MoW3Sc4Gd4O24 (space group P1); r2SCAN meta-GGA; atomic volume 12.3 Å^3/atom